DFT results

amorphous-phase Ga2O3, Ga atom (neighbours O at 1.88, 1.91 and 1.97 Å; nearest metal Ga at 2.81 Å; 1.73 Å from the defect) with the most spin in its sphere at an O vacancy (charge +1; the missing O was bonded to 3 Ga; nearest metals Ga at 1.7 Å, Ga at 2.3 Å, Ga at 3.1 Å, Ga at 3.3 Å and Ga at 3.6 Å) by r²SCAN (remark: not checked against measurements; a learned potential made the glass; this method's Ga and In couplings were 30 to 70% too small in two measured radicals; the isotropic part lacks core polarization; this form is never the stable one in HSE06) -> Fermi contact term of the ⁶⁹Ga nucleus 4111 MHz, smallest-magnitude principal value of the ⁶⁹Ga hyperfine tensor 4027 MHz, ⁶⁹Ga hyperfine coupling Ayy (intermediate-magnitude principal value) 4028 MHz, largest-magnitude principal value of the ⁶⁹Ga hyperfine tensor 4279 MHz
amorphous In-Ga-Zn-O (In:Ga:Zn = 5:1:3), Ga atom (neighbours O at 1.80, 1.83 and 1.90 Å; H at 1.68 Å; nearest metal Zn at 3.16 Å; 1.68 Å from the defect) at an O vacancy holding one H (charge 0; as H on metal; the missing O was bonded to 2 In, 1 Ga and 1 Zn; nearest metals Ga at 2.0 Å, In at 2.1 Å, In at 2.2 Å, Zn at 2.4 Å and In at 3.4 Å) by HSE06 on r2SCAN geometries (remark: not checked against measurements; a learned potential made the glass; this method's Ga and In couplings were 30 to 70% too small in two measured radicals; the isotropic part lacks core polarization; this form is never the stable one in HSE06) -> Fermi contact term of the ⁶⁹Ga nucleus 100 MHz, smallest-magnitude principal value of the ⁶⁹Ga hyperfine tensor 90.0 MHz, ⁶⁹Ga hyperfine coupling Ayy (intermediate-magnitude principal value) 90.0 MHz, largest-magnitude principal value of the ⁶⁹Ga hyperfine tensor 121 MHz
gallium zinc oxide (amorphous, 1 Ga per 1 Zn), Ga atom (neighbours O at 1.82, 1.88 and 1.89 Å; nearest metal Zn at 3.16 Å; 1.81 Å from the defect) with the most spin in its sphere at an O vacancy (charge +1; the missing O was bonded to 2 Ga and 1 Zn; nearest metals Ga at 1.8 Å, Zn at 2.1 Å, Ga at 2.6 Å, Zn at 3.2 Å and Ga at 3.5 Å) by r²SCAN (remark: not checked against measurements; a learned potential made the glass; this method's Ga and In couplings were 30 to 70% too small in two measured radicals; the isotropic part lacks core polarization; this form is never the stable one in HSE06) -> Fermi contact term of the ⁶⁹Ga nucleus 2270 MHz, smallest-magnitude principal value of the ⁶⁹Ga hyperfine tensor 2197 MHz, ⁶⁹Ga hyperfine coupling Ayy (intermediate-magnitude principal value) 2197 MHz, largest-magnitude principal value of the ⁶⁹Ga hyperfine tensor 2417 MHz
low-density a-InGaZnO4 model with ρ = 4.75 g·cm⁻³, Ga atom (neighbours O at 1.82, 1.84, 1.97 and 2.02 Å; H at 1.95 Å; nearest metal Zn at 2.89 Å; 1.95 Å from the defect) at interstitial H (charge 0; as H on metal; nearest metals Zn at 1.7 Å, Ga at 2.0 Å, Zn at 3.3 Å, Zn at 3.7 Å and In at 3.7 Å) by r²SCAN (remark: a learned potential made the glass; the structure isn't a minimum in HSE06; this method's Ga and In couplings were 30 to 70% too small in two measured radicals; the isotropic part lacks core polarization; this form is never the stable one in HSE06) -> Fermi contact term of the ⁶⁹Ga nucleus -117 MHz, smallest-magnitude principal value of the ⁶⁹Ga hyperfine tensor -107 MHz, ⁶⁹Ga hyperfine coupling Ayy (intermediate-magnitude principal value) -118 MHz, largest-magnitude principal value of the ⁶⁹Ga hyperfine tensor -125 MHz
amorphous In-Ga oxide (In:Ga = 1:5), Ga atom (neighbours O at 1.83, 1.84, 1.85 and 1.85 Å; nearest metal Ga at 2.85 Å; 4.64 Å from the defect) at an O vacancy (charge +1; the missing O was bonded to 3 Ga; nearest metals Ga at 1.7 Å, Ga at 1.8 Å, Ga at 2.3 Å, Ga at 2.7 Å and Ga at 3.4 Å) by r²SCAN (remark: not checked against measurements; a learned potential made the glass; the structure isn't a minimum in HSE06; this method's Ga and In couplings were 30 to 70% too small in two measured radicals; the isotropic part lacks core polarization; this form is never the stable one in HSE06) -> Fermi contact term of the ⁶⁹Ga nucleus 50.9 MHz, smallest-magnitude principal value of the ⁶⁹Ga hyperfine tensor 48.7 MHz, ⁶⁹Ga hyperfine coupling Ayy (intermediate-magnitude principal value) 48.9 MHz, largest-magnitude principal value of the ⁶⁹Ga hyperfine tensor 55.3 MHz
amorphous In-Ga-Zn oxide (In:Ga:Zn = 1:3:6), Ga atom (neighbours O at 1.86, 1.89 and 1.90 Å; nearest metal Ga at 2.65 Å; 1.73 Å from the defect) at an O vacancy holding one H (charge 0; as H on metal; the missing O was bonded to 1 In, 2 Ga and 1 Zn; nearest metals Ga at 1.7 Å, Ga at 1.9 Å, Zn at 1.9 Å, In at 2.6 Å and Ga at 3.2 Å) by LAK on r2SCAN geometries (remark: not checked against measurements; a learned potential made the glass; the isotropic part lacks core polarization; this form is never the stable one in HSE06) -> Fermi contact term of the ⁶⁹Ga nucleus 1329 MHz, smallest-magnitude principal value of the ⁶⁹Ga hyperfine tensor 1275 MHz, ⁶⁹Ga hyperfine coupling Ayy (intermediate-magnitude principal value) 1278 MHz, largest-magnitude principal value of the ⁶⁹Ga hyperfine tensor 1434 MHz
amorphous In-Ga oxide (In:Ga = 1:2), Ga atom (neighbours O at 1.85, 1.86 and 1.89 Å; nearest metal Ga at 2.99 Å; 1.91 Å from the defect) with the most spin in its sphere at an O vacancy (charge +1; the missing O was bonded to 3 Ga; nearest metals Ga at 1.9 Å, Ga at 2.0 Å, Ga at 2.5 Å, In at 3.2 Å and Ga at 3.3 Å) by LAK on r2SCAN geometries (remark: not checked against measurements; a learned potential made the glass; it may ionize in a larger cell; the isotropic part lacks core polarization; this form is never the stable one in HSE06) -> Fermi contact term of the ⁶⁹Ga nucleus 2871 MHz, smallest-magnitude principal value of the ⁶⁹Ga hyperfine tensor 2798 MHz, ⁶⁹Ga hyperfine coupling Ayy (intermediate-magnitude principal value) 2799 MHz, largest-magnitude principal value of the ⁶⁹Ga hyperfine tensor 3017 MHz
amorphous In-Ga-Zn-O (In:Ga:Zn = 1:2:1), Ga atom (neighbours O at 1.86, 1.91, 1.91, 2.03 and 2.20 Å; nearest metal Zn at 2.87 Å; 2.96 Å from the defect) at interstitial H (charge 0; as H on metal; nearest metals Zn at 1.9 Å, Ga at 2.7 Å, Ga at 3.0 Å, Ga at 3.2 Å and Zn at 3.4 Å) by HSE06 on r2SCAN geometries (remark: a learned potential made the glass; the structure isn't a minimum in HSE06; this method's Ga and In couplings were 30 to 70% too small in two measured radicals; the isotropic part lacks core polarization; this form is never the stable one in HSE06) -> Fermi contact term of the ⁶⁹Ga nucleus -24.0 MHz, smallest-magnitude principal value of the ⁶⁹Ga hyperfine tensor -23.2 MHz, ⁶⁹Ga hyperfine coupling Ayy (intermediate-magnitude principal value) -24.1 MHz, largest-magnitude principal value of the ⁶⁹Ga hyperfine tensor -24.8 MHz
indium gallium oxide (amorphous, 1 In per 1 Ga), Ga atom (neighbours O at 1.81, 1.81 and 1.83 Å; nearest metal Ga at 3.04 Å; 1.98 Å from the defect) with the most spin in its sphere at an O vacancy (charge +1; the missing O was bonded to 2 In and 1 Ga; nearest metals Ga at 2.0 Å, In at 2.1 Å, In at 2.2 Å, Ga at 3.7 Å and In at 3.7 Å) by LAK on r2SCAN geometries (remark: not checked against measurements; a learned potential made the glass; the isotropic part lacks core polarization; this form is never the stable one in HSE06) -> Fermi contact term of the ⁶⁹Ga nucleus 723 MHz, smallest-magnitude principal value of the ⁶⁹Ga hyperfine tensor 682 MHz, ⁶⁹Ga hyperfine coupling Ayy (intermediate-magnitude principal value) 684 MHz, largest-magnitude principal value of the ⁶⁹Ga hyperfine tensor 803 MHz
amorphous In-Ga-Zn oxide (In:Ga:Zn = 1:4:1), Ga atom (neighbours O at 1.80, 1.80, 1.89 and 1.89 Å; nearest metal Ga at 3.06 Å; 4.73 Å from the defect) at an O vacancy (charge +1; the missing O was bonded to 1 In, 1 Ga and 1 Zn; nearest metals In at 2.0 Å, Ga at 2.1 Å, Zn at 2.2 Å, Ga at 3.3 Å and Ga at 3.7 Å) by LAK on r2SCAN geometries (remark: not checked against measurements; a learned potential made the glass; the isotropic part lacks core polarization; this form is never the stable one in HSE06) -> Fermi contact term of the ⁶⁹Ga nucleus 53.6 MHz, smallest-magnitude principal value of the ⁶⁹Ga hyperfine tensor 50.9 MHz, ⁶⁹Ga hyperfine coupling Ayy (intermediate-magnitude principal value) 51.3 MHz, largest-magnitude principal value of the ⁶⁹Ga hyperfine tensor 58.6 MHz
gallium zinc oxide (amorphous, 5 Ga per 1 Zn), Ga atom (neighbours O at 1.84, 1.89, 1.95, 2.01 and 2.02 Å; nearest metal Ga at 2.81 Å; 4.15 Å from the defect) at an O vacancy (charge +1; the missing O was bonded to 2 Ga and 2 Zn; nearest metals Ga at 1.8 Å, Zn at 2.0 Å, Zn at 2.2 Å, Ga at 2.3 Å and Ga at 3.2 Å) by r²SCAN (remark: not checked against measurements; a learned potential made the glass; this method's Ga and In couplings were 30 to 70% too small in two measured radicals; the isotropic part lacks core polarization; this form is never the stable one in HSE06) -> Fermi contact term of the ⁶⁹Ga nucleus 103 MHz, smallest-magnitude principal value of the ⁶⁹Ga hyperfine tensor 99.0 MHz, ⁶⁹Ga hyperfine coupling Ayy (intermediate-magnitude principal value) 100 MHz, largest-magnitude principal value of the ⁶⁹Ga hyperfine tensor 110 MHz
amorphous In-Ga-Zn-O (In:Ga:Zn = 2:1:2), Ga atom (neighbours O at 1.91, 1.93, 2.03 and 2.04 Å; H at 1.75 Å; nearest metal In at 2.95 Å; 1.58 Å from the defect) at an O vacancy holding one H (charge 0; as H on metal; the missing O was bonded to 2 In and 1 Ga; nearest metals Ga at 1.6 Å, In at 1.8 Å, In at 3.2 Å, Ga at 3.2 Å and Zn at 3.5 Å) by r²SCAN (remark: not checked against measurements; a learned potential made the glass; this method's Ga and In couplings were 30 to 70% too small in two measured radicals; the isotropic part lacks core polarization; this form is never the stable one in HSE06) -> Fermi contact term of the ⁶⁹Ga nucleus -64.0 MHz, smallest-magnitude principal value of the ⁶⁹Ga hyperfine tensor -38.0 MHz, ⁶⁹Ga hyperfine coupling Ayy (intermediate-magnitude principal value) -76.0 MHz, largest-magnitude principal value of the ⁶⁹Ga hyperfine tensor -77.0 MHz
amorphous Ga-Zn oxide (Ga:Zn = 1:5), Ga atom (neighbours O at 1.79, 1.83 and 1.93 Å; nearest metal Zn at 2.82 Å; 1.78 Å from the defect) with the most spin in its sphere at an O vacancy (charge +1; the missing O was bonded to 1 Ga and 2 Zn; nearest metals Ga at 1.8 Å, Zn at 1.8 Å, Zn at 1.8 Å, Zn at 3.1 Å and Zn at 3.4 Å) by r²SCAN (remark: not checked against measurements; a learned potential made the glass; this method's Ga and In couplings were 30 to 70% too small in two measured radicals; the isotropic part lacks core polarization; this form is never the stable one in HSE06) -> Fermi contact term of the ⁶⁹Ga nucleus 997 MHz, smallest-magnitude principal value of the ⁶⁹Ga hyperfine tensor 950 MHz, ⁶⁹Ga hyperfine coupling Ayy (intermediate-magnitude principal value) 955 MHz, largest-magnitude principal value of the ⁶⁹Ga hyperfine tensor 1086 MHz
amorphous In-Ga oxide (In:Ga = 2:1), Ga atom (neighbours O at 1.86, 1.86, 1.86 and 2.15 Å; nearest metal Ga at 2.88 Å; 1.82 Å from the defect) at an O vacancy (charge +1; the missing O was bonded to 2 In and 2 Ga; nearest metals Ga at 1.8 Å, Ga at 1.9 Å, In at 2.6 Å, In at 2.9 Å and Ga at 3.4 Å) by r²SCAN (remark: not checked against measurements; a learned potential made the glass; this method's Ga and In couplings were 30 to 70% too small in two measured radicals; the isotropic part lacks core polarization; this form is never the stable one in HSE06) -> Fermi contact term of the ⁶⁹Ga nucleus 316 MHz, smallest-magnitude principal value of the ⁶⁹Ga hyperfine tensor 287 MHz, ⁶⁹Ga hyperfine coupling Ayy (intermediate-magnitude principal value) 290 MHz, largest-magnitude principal value of the ⁶⁹Ga hyperfine tensor 370 MHz
amorphous Ga-Zn oxide (Ga:Zn = 2:1), Ga atom (neighbours O at 1.91, 1.91, 1.95, 1.98 and 2.04 Å; H at 1.91 Å; nearest metal Ga at 2.79 Å; 1.91 Å from the defect) at interstitial H (charge 0; as H on metal; nearest metals Zn at 1.7 Å, Ga at 1.9 Å, Ga at 2.6 Å, Zn at 2.8 Å and Ga at 3.4 Å) by HSE06 on r2SCAN geometries (remark: a learned potential made the glass; the structure isn't a minimum in HSE06; this method's Ga and In couplings were 30 to 70% too small in two measured radicals; the isotropic part lacks core polarization; this form is never the stable one in HSE06) -> Fermi contact term of the ⁶⁹Ga nucleus -149 MHz, smallest-magnitude principal value of the ⁶⁹Ga hyperfine tensor -128 MHz, ⁶⁹Ga hyperfine coupling Ayy (intermediate-magnitude principal value) -158 MHz, largest-magnitude principal value of the ⁶⁹Ga hyperfine tensor -161 MHz
amorphous In-Ga-Zn-O (In:Ga:Zn = 1:3:2), Ga atom (neighbours O at 1.77, 1.80 and 1.88 Å; nearest metal Ga at 2.87 Å; 1.7 Å from the defect) at an O vacancy (charge +1; the missing O was bonded to 3 Ga; nearest metals Ga at 1.7 Å, Ga at 1.9 Å, Ga at 2.2 Å, Ga at 3.4 Å and Ga at 3.5 Å) by r²SCAN (remark: not checked against measurements; a learned potential made the glass; this method's Ga and In couplings were 30 to 70% too small in two measured radicals; the isotropic part lacks core polarization; this form is never the stable one in HSE06) -> Fermi contact term of the ⁶⁹Ga nucleus 361 MHz, smallest-magnitude principal value of the ⁶⁹Ga hyperfine tensor 324 MHz, ⁶⁹Ga hyperfine coupling Ayy (intermediate-magnitude principal value) 327 MHz, largest-magnitude principal value of the ⁶⁹Ga hyperfine tensor 433 MHz